Q: What does r²SCAN with semicore states give for an In atom (bonded to 5 O at 2.04 to 2.33 Å) in amorphous In-Zn oxide (In:Zn = 2:1) (defect-free, quenched sample 3) (remark: such values missed their lab check, which had only other elements; a learned potential made the glass)?
A: The quadrupole coupling C_Q of ¹¹⁵In is -264 MHz.

Q: What does HSE06 + one-dimensional multiphonon theory give for a vacancy of O next to interstitial H in HfZrO4 in Pc (on the O site with 1 Hf + 2 Zr neighbours at a mean 2.11 Å, net spin 0 μB at charge -1 and 1 μB at charge -2, in a metastable form at charge -1) (remark: such values missed their lab check badly, and real capture can be far faster)?
A: The direct multiphonon capture cross-section at 300 K (electron capture at charge -1) is 6.8e-17 cm², the direct multiphonon capture cross-section at 150 K (electron capture at charge -1) is 1.9e-17 cm², the direct multiphonon capture cross-section at 450 K (electron capture at charge -1) is 1.2e-16 cm², the direct multiphonon capture coefficient at 300 K (electron capture at charge -1) is 5.9e-10 cm³/s and the activation energy of the capture cross-section near 300 K (electron capture at charge -1) is 0.04 eV.

Task: estimate the r²SCAN+rVV10//rev-vdW-DF2 result for adsorbed COOH on Mo(321) with preadsorbed (CH3)3CN at 3.0 per nm² (surface cell area 1.67 nm²) (remark: the same calculation in rev-vdW-DF2 missed its lab check on clean surfaces; the layer rearranges into a lower form than its reference; the search may have missed a lower arrangement of the layer; the clean surface's cell may differ in width).
Answer: change in adsorption energy from the clean surface (positive if weaker) 0.32 eV

Q: What does HSE06 on r²SCAN geometries give for an O atom (bonded to 2 Ga and 2 Zn; 2.68 Å from the defect) at an O vacancy holding two H (charge +2; as one H on metal and a hydroxyl; the missing O was bonded to 1 In, 1 Ga and 2 Zn; nearest metals Zn at 1.9 Å, Zn at 2.0 Å, Ga at 2.2 Å, In at 2.4 Å and Ga at 3.5 Å) in amorphous In-Ga-Zn oxide (In:Ga:Zn = 1:4:1) (remark: such values missed their lab check; a learned potential made the glass; the structure isn't a minimum in HSE06)?
A: The quadrupole coupling C_Q of ¹⁷O is -2.78 MHz.

Task: estimate the r²SCAN ΔSCF result for a Zn atom (neighbours O at 1.97, 2.03 and 2.05 Å; H at 1.62 Å; nearest metal Zn at 2.77 Å; 1.62 Å from the defect) at an O vacancy with one H 2.2 Å away (charge -1; as H on metal; the missing O was bonded to 2 Ga and 1 Zn; the metals nearest to the vacant site are Ga at 1.6 Å, Ga at 1.6 Å, Zn at 2.1 Å, Ga at 3.2 Å and Zn at 3.4 Å) in amorphous InGaZnO4 generated with a cooling rate of 3 K/ps (remark: not checked against measurements; a learned potential made the glass; metals trap two of the electrons, and in HSE06 such forms are almost never as stable as charge +1; without the cell's charged background, about 0.2 eV higher per unit of positive charge).
Answer: core-level Zn 2p binding-energy shift (relative to its element's mean in the defect-free film) 0.18 eV

Task: estimate the r²SCAN+rVV10 result for a surface Hf atom (bonded to 4 F and O, and to O and C of the adsorbate; 0.2 Å below the adsorbate-free surface's top heavy atom) beside intact adsorbed AlMe2(OiPr) on fluorinated monoclinic HfO2(-111) surface (18.3 F/nm²) (surface coverage 0.76 nm⁻²) (remark: the surface is metastable, as it has a lower form; a bond of the surface opens).
Answer: shortest bond length Hf-F 1.89 Å, longest bond length Hf-F 2.21 Å, bond length Hf-O 2.04 Å, bond length Hf-O (to the adsorbate) 2.03 Å and bond length Hf-C (to the adsorbate) 2.85 Å

Task: estimate the hybrid DFT (HSE06) result for a substitutional Sc impurity at the Al site (ScAl) in cubic InAl3P4 in P-43m, cubic (ordered alloy).
Answer: only stable charge 0.00 e

Task: estimate the r²SCAN+rVV10 result for orthorhombic Pca2_1 HfO2:La (6.25% of cation sites) with compensating vacancies on 1.56% and additional uncompensated vacancies on 1.56% of the O sites (σ = 0, Hf30La2O62 SQS (one configuration), homogeneous P reversal through Pbcm, O anions traversing the metal planes) (remark: not checked against measurements; an electronic state is unsure).
Answer: spontaneous polarization (half the charge switched along c) 70.3 μC/cm²

Q: What does r²SCAN+rVV10 give for the reaction PH3(g) → PH2* + H* (dissociative adsorption; PH2 goes to the Al atom and H to the N atom) at two bonded surface atoms (bare Al and bare N) on clean AlN(10-10) (1.23 nm² cell)?
A: The length of the new P-Al bond in the product is 2.44 Å and the length of the new H-N bond in the product is 1.02 Å.

Task: estimate the optB88-vdW on rev-vdW-DF2 geometries result for an ordered monolayer of the carboxylic acid C11H5F17O2 (R-COOH → RCOO* + ½ H2, R = 1H,1H,2H,2H-perfluorodecyl) on bare ZrN(100) (3.82 molecules per nm², 2 per cell) (remark: not checked against measurements; noisy by about 0.05 eV).
Answer: work function of the uncoated surface 2.70 eV

Q: What does harmonic transition-state theory on rev-vdW-DF2 give for the bond-breaking step RuO4* → RuO3* + O* on silicon-precovered ruthenium (10-15), 5.9 Si nm⁻² (surface cell area 1.35 nm²) (remark: this method missed its lab check on clean surfaces' barriers; the barrier may be far too high, as the top wasn't joined to the reactant; no saddle, as the path falls straight to the products; may be too fast, as any rise to the separated fragments isn't counted)?
A: The log10 of the forward rate constant in s⁻¹ (200 °C) is 8.3, the log10 of the forward rate constant in s⁻¹ (300 °C) is 9.1, the log10 of the forward rate constant in s⁻¹ (400 °C) is 9.7 and the log10 of the reaction probability per collision from the gas (300 °C) is 0.0.

Q: What does r²SCAN ΔSCF give for an O atom (of a hydroxyl; neighbours Ga at 2.02 Å (which has 5 O), Ga at 2.04 Å (6 O), Ga at 2.23 Å (5 O); H at 0.969 Å; 0.97 Å from the defect) at interstitial H (charge -1; as a hydroxyl; nearest metals Ga at 2.4 Å, Ga at 2.5 Å, In at 2.6 Å, Ga at 2.7 Å and In at 2.9 Å) in a-In–Ga–Zn–O with cation ratio In:Ga:Zn = 2:3:1 (remark: a learned potential made the glass; it may ionize in a larger cell; metals trap two of the electrons, and in HSE06 such forms are almost never as stable as charge +1; without the cell's charged background, about 0.2 eV higher per unit of positive charge)?
A: The core-level O 1s binding-energy shift (relative to its element's mean in the defect-free film) is 1.35 eV.

Q: What does DFT (r2SCAN) give for an O atom (neighbours Ga at 1.83 Å (which has 3 O), Zn at 1.99 Å (4 O), In at 2.18 Å (6 O); 3.35 Å from the defect) at an O vacancy with one H 3.2 Å away (charge 0; as H on metal; the missing O was bonded to 2 Ga and 1 Zn; the metals nearest to the vacant site are Ga at 1.8 Å, In at 1.9 Å, Zn at 1.9 Å, Ga at 3.2 Å and Ga at 3.3 Å) in a-In–Ga–Zn–O with cation ratio In:Ga:Zn = 2:1:1 (remark: not checked against measurements; a learned potential made the glass; this form is never the stable one in HSE06)?
A: The isotropic ¹⁷O hyperfine coupling is -40.5 MHz, the principal ¹⁷O hyperfine value (smallest in size) is -27.8 MHz, the principal ¹⁷O hyperfine value (middle in size) is -28.2 MHz and the principal ¹⁷O hyperfine value (largest in size) is -65.4 MHz.

Q: What does r²SCAN+rVV10 give for polar orthorhombic Hf0.5Zr0.5O2 (space group 29) with cation-site Ba at 6.25% and compensating O vacancies on 3.12% of the O sublattice ((111) film, 0% biaxial strain, Hf15Zr15Ba2O62 SQS cell, single domain, axis 1 = long axis, axis 3 ∥ P (fluorite reference)) (remark: not checked against measurements)?
A: The piezoelectric constant d33,f of a clamped film (along its normal) is -4.41 pm/V.

Task: estimate the r²SCAN+rVV10 result for a Si atom (bonded to N and 3 C) of intact adsorbed SiMe3(NH2) on bare Cu(111) (coverage 1.14 per nm²).
Answer: bond length Si-N 1.79 Å, shortest bond length Si-C 1.86 Å, longest bond length Si-C 1.87 Å and height above the adsorbate-free surface's top heavy atom 3.5 Å

Task: estimate the DD-RSH-CAM result for a substitutional Ir impurity at the Nb site (IrNb) in ζ-niobium pentoxide.
Answer: emission width at 300 K (electron capture at charge +1) 0.66 eV

Q: What does PBEsol ΔSCF on r²SCAN+rVV10 geometries give for a C atom (bonded to 2 H, C and Al, and to Si of the surface) of intact adsorbed AlEt3 on pristine (0001) facet of β-phase Si3N4 (surface coverage 0.67 nm⁻²) (remark: its lab check passed, but had no case like this; the surface is metastable, as it has a lower form; at best metastable, as a reacted form is lower)?
A: The core-level C 1s binding energy (from the vacuum level of the adsorbate-free surface, calibrated to one measured line) is 290.55 eV.

Q: What does PBE0-D3(BJ)/SMD//B3LYP-D4 give for the aqueous cleavage of the Si-H bond of SiH(SiH3)2-H (a cluster model of silicon) by HF (6 further explicit waters, etchant at 1 mol/L, associative path) (remark: this method missed its lab check)?
A: The Gibbs energy of the reactant complex relative to the separated reactants (25 °C) is 29.2 kJ/mol, the Gibbs energy of the first transition state relative to the separated reactants (Si-F forms and 2 H transfers, 25 °C) is 80.1 kJ/mol, the Gibbs energy of the intermediate relative to the separated reactants (adduct, 25 °C) is 72.2 kJ/mol, the Gibbs energy of the second transition state relative to the separated reactants (Si-H breaks and H transfer, 25 °C) is 80.2 kJ/mol and the Gibbs energy of the product complex relative to the separated reactants (25 °C) is -8.4 kJ/mol.

Q: What does DFT (r2SCAN) give for vacancy-mediated Mn diffusion in tetragonal Ru2Al3 in I4/mmm, tetragonal (substitutional on the Ru site, paired with V_Ru) (remark: this method missed its lab check; an upper bound)?
A: The activation energy of diffusion at a fixed vacancy concentration is 3.24 eV.

Q: What does r²SCAN+rVV10 give for AlN in the zinc blende structure with P on 8.33% of anion sites (no external stress, supercell composition Al48P4N44)?
A: The volume per cation site is 22.04 Å³.

Q: What does PBE0-D3(BJ)//ωB97X-D3(BJ) give for an intermediate in the gas-phase formation of VHCl3 and Al(CH3)2Cl from VCl4 and AlH(CH3)2 via ligand exchange (doublet intermediate bearing both the old and the new bond) (remark: not checked against measurements)?
A: The enthalpy at 298 K relative to the separated reactants is -103.1 kJ/mol.

Q: What does hybrid DFT (HSE06) give for oxygen vacancy near the a-SiO2/a-InGaZnO4 interface (in the amorphous SiO2, 5.6 Å away from interface 2) (remark: one site in one model; one charge is only metastable; this method missed its lab check)?
A: The transition level above valence band of amorphous InGaZnO4 (+2/+1) is 3.98 eV.

Q: What does BEEF-vdW on rev-vdW-DF2 geometries give for an ordered monolayer of the amine C18H39N (R-NH2 → RNH2*, R = octadecyl) on bare (111)-oriented nickel surface (areal density 5.5 nm⁻², 2-molecule supercell) (remark: this kind of calculation missed its lab check; such changes were mostly too negative)?
A: The change in work function on coating is -3.33 eV.

Q: What does DFT (r2SCAN) give for the Cl-decorated V_N near the interface between Si3N4 and the polar Al0.25Ga0.75N surfaces (1.2 Å inside a-Si3N4, from interface 1, the metal face (0001) of Al0.25Ga0.75N against Si3N4) (remark: one site in one model; includes a wider rearrangement of the stack; the same calculation in HSE06 missed its lab check)?
A: The transition level above valence band of Al0.25Ga0.75N (+2/0) is 2.53 eV.

Task: estimate the DFT (r2SCAN) result for Ta at an interstitial site (Ta_i) in wurtzite gallium nitride (spin-polarized, total moment 0 μB at charge state +5 and 1 μB at charge state +4) (remark: the same atoms are lower as another defect; an unsure charge correction).
Answer: mass-weighted displacement ΔQ between the charge states (+5/+4) 2.76 amu^½ Å and largest displacement of an atom between the charge states (+5/+4) 0.16 Å

Q: What does r²SCAN+rVV10 give for WCl5 adsorbed on a free monolayer of MoS2, with one top S in 16 missing (coverage 0.72 per nm², intact) (remark: at best metastable, as a reacted form is lower in r2SCAN+rVV10)?
A: The shortest bond from adsorbate W to surface S is 3.14 Å and the largest change in W-Cl bond length on adsorption is 0.033 Å.

Task: estimate the DFT (r2SCAN) result for a substitutional Li impurity at the Zr site (LiZr) in monoclinic zirconia in P21/c, monoclinic (charge state -3, C1 symmetry).
Answer: bond length Li-O (the shortest at the defect) 1.946 Å and net spin moment 0 μB

Task: estimate the DFT (r2SCAN) result for near-interfacial V_O defect with one N atom added, a-HfO2 on a-InGaZn4O7 (in the amorphous HfO2, 1.0 Å away from interface 1) (remark: one site in one model; the defect moves or rebonds away from this site; a lower structure may be missing; includes a wider rearrangement of the stack; not checked against measurements).
Answer: binding energy (positive if bound) relative to a free N atom (Fermi level at the VBM of amorphous InGaZn4O7) 3.84 eV and binding energy (positive if bound) relative to a free N atom (Fermi level at mid-gap of amorphous InGaZn4O7) 1.86 eV

Q: What does rev-vdW-DF2//r²SCAN+rVV10 give for the etch step *Ta + *OH + HCl(g) → *Ta-Cl + H2O(g) (HCl turning OH into H2O) on amorphous Ta2O5 surface bearing 4.7 OH per square nanometre (1.27 nm² surface cell) (remark: not checked against measurements; one patch of a glass that a learned potential made; the surface is metastable, as it has a lower form)?
A: The adsorption energy before reaction (negative if bound) is -0.44 eV, the reaction energy (from the separated reactants to the separated products) is 0.70 eV, the reaction energy (from the separated reactants to the separated products, at the best site found) is -0.42 eV and the reaction energy (from the separated reactants to the adsorbed products, before desorption) is -0.49 eV.

Task: estimate the HSE06-D3(BJ)//r²SCAN+rVV10 result for the reaction Ga(CH3)3(g) → Ga(CH3)2* + CH3* (dissociative adsorption; Ga(CH3)2 goes to the N atom and CH3 to the Sc atom) at two bonded surface atoms (bare Sc and bare N) on clean GaN (10-10) (1.32 nm² surface cell) (remark: not checked against measurements).
Answer: adsorption energy before reaction (negative if bound) -2.50 eV

Task: estimate the DFT (LDA) result for Pca2₁ Hf0.5Zr0.5O2 with 6.25% Al on cation sites and 3.12% H on anion sites (fully relaxed (zero stress), one Hf15Zr15Al2O62H2 SQS realization, single ferroelectric domain, Voigt axes 1 ∥ long lattice vector and 3 ∥ P counted from fluorite) (remark: not checked against measurements).
Answer: piezoelectric constant e33 -1.66 C/m², piezoelectric constant e31 -1.19 C/m², piezoelectric constant e32 -1.51 C/m², piezoelectric constant e15 -0.19 C/m² and piezoelectric constant e24 0.81 C/m²

Task: estimate the r²SCAN on HSE06 geometries result for a substitutional Sn impurity at the Y site (SnY) in cubic yttrium oxide in Ia-3, cubic (charge -2, spin 1/2, on the Y site with 6 O at a mean 2.28 Å, about C3 symmetry, nucleus: O with 4 Y at 2.25 to 2.32 Å, 5.57 Å from the atom with the most spin, mean of 3 alike) (remark: this charge is never the stable one).
Answer: quadrupole coupling eQVzz/h of ¹⁷O -0.97 MHz and net spin on the atom (in its Voronoi cell) 0.003 electrons